Calculated properties

hexagonal strontium calcium gallium silicide Sr₂Ca₃Ga₅Si₅ (space group P6̄m2, hexagonal) was studied in r²SCAN, where its reflectance (λ = 450 nm) equals 42 %, its reflectance (λ = 550 nm) equals 43 %, its reflectance (λ = 633 nm) equals 36 % and its reflectance (λ = 650 nm) equals 35 %.

triclinic potassium tin vanadium fluoride KSn₂VF₈ (space group P1̄, triclinic) was studied in r²SCAN+U+rVV10 shifted to the HSE06 gap, where its long-wavelength refractive index equals 1.68, its electronic dielectric constant equals 2.83, its refractive index at 589 nm equals 1.71, its optical birefringence (λ → ∞) equals 0.131, its birefringence value (Δn) at λ = 589 nm equals 0.154 and its Abbe number equals 31.

Within r²SCAN, trigonal potassium dysprosium vanadium oxide K₃DyV₂O₈ (space group P3̄m1, trigonal) is found to have a m*_DOS (electrons) of 2.8 m₀, an effective density of states for electrons at T = 300 K of 1.2e+20 cm^-3, an energy difference between the first and second conduction bands of 0.00 eV, a mh* of 3.4 m₀, an effective hole mass for density of states calculations of 9.6 m₀ and a hole effective density of states (Nv) at 300 K of 7.5e+20 cm^-3.

tetragonal scandium zirconium aluminum oxide Sc₂ZrAlO (space group P4/mmm, tetragonal) was studied in r²SCAN, where its ħω_p (intraband, unscreened) equals 3.77 eV, its lowest-energy plasmon equals 9.36 eV, its αs (opaque sample) equals 47 %, its visible light transmittance of a 10 nm film equals 19 %, its width of the hyperbolic region equals 0.00 eV and its average imaginary part of the interband relative permittivity (800–2500 nm) equals 20.

tetragonal Y-Sc-Ag compound YSc₂Ag₃ (space group P4/mmm, tetragonal) was studied in r²SCAN, where its average Bader charge of Y equals 1.57 e, its average Bader charge of Sc equals 1.55 e and its average Bader charge of Ag equals -1.55 e.

monoclinic LaCrO₅H (space group P2₁/c, monoclinic) was studied in r²SCAN, where its elastic constant C46 equals 13.9 GPa.

monoclinic copper magnesium oxide CuMgO₂ (space group P2₁/m, monoclinic) was studied in r²SCAN, where its computed band-gap energy equals 1.28 eV.

TaRuRhIr (space group Pmmm) was studied in r²SCAN, where its interband contribution to ε2 at 3 eV equals 34 and its interband contribution to ε2 at 5 eV equals 13.